Simulation summary

Compound	Symmetry	Method	net spin moment [μB per atom]
Ca2MnAs2	Ibam	r2SCAN+rVV10	0.00
Zn₂SiO₄ (zinc silicate)	I-42d	r2SCANh	0.00